1. AgTlSnF6 (space group P312), neutral Li interstitial, 27-atom cell: DFT (r2SCAN) maximum displacement of a host atom from its unrelaxed position 2.799 Å